amorphous HfO2 layer between (001)-oriented Ti3AlC electrodes, O on C's site (2.0 Å into the electrode from the electrode's outer plane; nearest its centre are O at 0.0 Å, Ti at 2.1 Å and Ti at 2.1 Å) in a stack | PBEsol on r2SCAN geometries (remark: atoms' shifts narrowly missed their lab check; one small model of the interface; the stack's own moments are left out) | mean initial-state Ti 2p core-electron binding energy shift (ΔCEBE) induced by the defect on 2 atoms lying 2.1 Å from its centre, the lower in value of 2 classes at that radius 0.13 eV | initial-state ΔBE(Ti 2p) due to the defect (avg. of 3 atoms, higher ΔBE of 2 site types 2.1 Å from defect center) 0.17 eV | initial-state Ti 2p binding energy shift due to the defect, for a single atom 2.2 Å from the defect centre 0.08 eV | mean defect-induced chemical shift of the aluminum 2p binding energy (initial state, 3 atoms at 3.5 Å from the defect centre) 0.02 eV | mean defect-induced chemical shift of the aluminum 2p binding energy (initial state, 5 atoms at 3.6 Å from the defect centre) 0.03 eV | initial-state O 1s binding energy shift due to the defect, for a single atom 4.1 Å from the defect centre 0.11 eV
gaseous MoH(CO), name: carbonylhydridomolybdenum | G0W0@ωB97X-D3(BJ)//ωB97X-D3(BJ) (remark: not checked against measurements) | binding energy of occupied level 1, counted from the highest, with levels of like energy grouped 8.1 eV | binding energy of occupied level 2, counted from the highest, with levels of like energy grouped 9.0 eV | binding energy of occupied level 3, counted from the highest, with levels of like energy grouped 9.4 eV | binding energy of occupied level 4, counted from the highest, with levels of like energy grouped 9.8 eV | binding energy of occupied level 5, counted from the highest, with levels of like energy grouped 15.6 eV | binding energy of occupied level 6, counted from the highest, with levels of like energy grouped 16.2 eV
aqueous conversion of [WO2(C2H3O2)(OH)(H2O)2] (distorted octahedral, singlet, ligand bound by 1 carboxyl O) to [WO2(C2H4O2)(OH)2(H2O)] (octahedral, singlet, ligand bound by 1 carboxyl O, protonated at carboxyl O), balanced by liquid water; ligand, in any protonation state: acetate | ωB97M-V/SMD//B3LYP-D4 with no outer waters (remark: not checked against measurements) | standard free energy change ΔG° at 25 °C -5.0 kJ mol⁻¹
an O vacancy with added N near the interface of amorphous Al2O3 on amorphous InGa3Zn2O8, 1.1 Å into the amorphous InGa3Zn2O8 from interface 1 | HISS (remark: one site in one model; a lower structure may be missing; the passivant doesn't stay bonded at the defect; includes a wider rearrangement of the stack; an unsure charge correction; not checked against measurements) | energy released on binding a free N atom, with the Fermi level at the valence-band maximum of amorphous InGa3Zn2O8 8.52 eV
NH3 adsorbed on Rh(111) precovered with 1.9 (MeCp) per nm², 1.57 nm² cell | optB88-vdW//rev-vdW-DF2 (remark: the same calculation in rev-vdW-DF2 missed its lab check on clean surfaces; the clean surface's cell may differ in width) | change in adsorption energy relative to the clean surface (positive = weaker binding) 0.25 eV
β-Si3N4(0001) with NH2 at 6.0 × 10¹⁴ cm⁻² and NH at 6.0 × 10¹⁴ cm⁻², reaction N-SiH2(NHtBu)* + N → N-SiH(NHtBu)* + NH (hydrogen abstraction by a radical; following N-H* + SiH2(NHtBu)2 → N-SiH2(NHtBu)* + tBuNH2; the grafted Si is bonded to one NH of the surface), slab area 1.50 nm² per cell | transition-state theory on r2SCAN+rVV10 (remark: not checked against measurements) | log10 surface reaction rate constant (s⁻¹, from the adsorbed state, 300 °C) 9.5
first intermediate along the pathway for aqueous Si–Ge cleavage by H3PO4 in SiGe modeled as the Si(GeH3)(OH)2-GeH3 cluster, 3 further explicit waters, etchant at 1 mol/L, associative path; at this point: adduct | ωB97M-V/SMD//B3LYP-D4 | Si–Ge(leaving group) Wiberg bond index 0.76 | q_IAO(leaving Ge) -0.01 e
a-Ga-Zn-O (cation ratio Ga:Zn = 1:2), Ga atom (bonded to 4 O; 3.37 Å from the defect) at interstitial H (charge -1; as a hydroxyl; nearest metals Zn at 2.5 Å, Zn at 2.6 Å, Ga at 2.7 Å, Zn at 2.7 Å and Ga at 2.7 Å) | LAK on r2SCAN geometries (remark: such values missed their lab check; a learned potential made the glass; metals trap two of the electrons, and in HSE06 such forms are almost never as stable as charge +1; includes a lasting rearrangement of the glass) | quadrupole interaction constant C_Q of the ⁷¹Ga nucleus -9.9 MHz